First-principles data

Task: estimate the HSEsol result for Ta₂Pd₃(110) surface (I4/mmm, #139) (slab thickness = 4.0 Å) (remark: doubtful: it includes the strain energy of another functional's geometry).
Answer: surface energy 2.41 J/m²

Task: estimate the SCAN result for a neutral Arᵢ center in SnPtS₄ (P3m1, #156) (24-atom supercell, elemental reference states) (remark: doubtful: it includes the strain energy of another functional's geometry).
Answer: formation energy 2.46 eV

Task: estimate the PBEsol result for N substituting for O (site 2 of 9) in US2O9 (P-1) (2.78% N).
Answer: lattice constant a 6.603 Å, lattice constant b 6.875 Å, lattice constant c 8.106 Å, mean distance from the doped site to its nearest neighbour 1.786 Å and change in volume per atom -0.112 %

Task: estimate the HSE06 result for Cd₂SeTe(100) surface (P4/nmm, #129) (slab thickness = 4.2 Å).
Answer: theoretical band gap 1.36 eV

Task: estimate the PET-MAD-S 1.6 (machine-learned potential) result for the (001) surface of BaMoO4 (P21/m) (7.5 Å film).
Answer: surface energy 0.34 J/m²

Q: What does PET-OMat-S (machine-learned potential) give for La₂CuZn₄Al₃ (P4̄m2, #115)?
A: The elastic constant C44 is 36.09 GPa and the Poisson's ratio (Hill average) is 0.293.

Task: estimate the r2SCAN result for a film with its surfaces parallel to the (110) planes of MgTiCuIn (about 11 Å thick, with tin in place of the outermost indium) (remark: doubtful).
Answer: work function 4.00 eV

Q: What does HSE06 give for a Ge_Ga center in In₂GaAs₂Sb (P3̄m1, #164) (1 out of 4)?
A: The density of states within about 0.4 eV of the Fermi level is 0.384 states/eV per atom.

Task: estimate the PBEsol result for Hf₅Te₄(101) surface (I4/m, #87) (slab thickness = 10.5 Å).
Answer: density of states within about 0.2 eV of the Fermi level 0.696 states/eV per atom

Task: estimate the r2SCAN result for a La_Sc center (site 1 of 2) in Lu₃ScO₆ (R3̄, #148) (1 out of 4).
Answer: lattice constant a 9.302 Å, lattice constant c 11.16 Å, mean distance from the doped site to its 6 nearest neighbours 2.331 Å and change in volume per atom 3.261 %

Q: What does r2SCAN give for Ni₃Cu(110) surface (P4/mmm, #123) (slab thickness = 7.0 Å)?
A: The net magnetic moment is 0.52 μB per atom.

Q: What does r2SCAN+D4+SOC give for indium(II) telluride (R3̄m, #166)?
A: The hole mass (harmonic mean over directions) is 0.158 m_e.
In the lab, InTe (tetragonal, I4/mcm) shows a hole mass of 0.26 m_e.

Q: What does optPBE-vdW give for a S_Cl center (2-fold site) in K₂NaIrCl₆ (I4/m, #87) (1 out of 18)?
A: The theoretical widest gap near the Fermi level is 1.093 eV and the theoretical gap between filled and empty levels is 0.000 eV.

Task: estimate the HSE06 result for Co₂Ni₃Pt₅Cu₆ (P1, #1).
Answer: net magnetic moment 0.52 μB per atom

Q: What does MACE-MPA-0 (machine-learned potential) give for a neutral V_Zn center (site 1 of 2) in PdZn₃ (I4/mmm, #139) (36-atom host supercell, Zn-rich regime)?
A: The formation energy is 0.79 eV.

Task: estimate the r2SCAN result for a Se_As center (site 2 of 2) in Ga₇P₃As₄ (R3, #146) (1 out of 8) (remark: doubtful).
Answer: substitution energy 0.79 eV